wurtzite AlN [P63mc], Mg-Ca pair (Mg_Al–Ca_Al), charge +1, spin 3/2, about Cs symmetry, nucleus: Al with 4 N at 1.86 to 1.89 Å, 1.86 Å from the atom with the most spin, mean of 2 alike
functional: PBEsol on HSE06 geometries
remark: a state with opposed spins is lower; the ground state is unsure; the isotropic part lacks core polarization
isotropic component of the aluminum-27 hyperfine interaction: -7.18 MHz
²⁷Al anisotropic hyperfine constant b (A∥ = a + 2b): 0.30 MHz

alpha-Al2O3 [R-3c], interstitial Ta, charge -1, spin 1, about C1 symmetry, nucleus: Al with 6 O at 1.82 to 1.98 Å, 5.03 Å from the atom with the most spin
functional: r2SCAN on HSE06 geometries
remark: this charge is never the stable one; the ground state is unsure; the isotropic part lacks core polarization
isotropic component of the aluminum-27 hyperfine interaction: 10.8 MHz
²⁷Al anisotropic hyperfine constant b (A∥ = a + 2b): 0.68 MHz